Computed values

CrN (No. 109); r2SCAN meta-GGA; net magnetic moment μ 0.00 μ_B/atom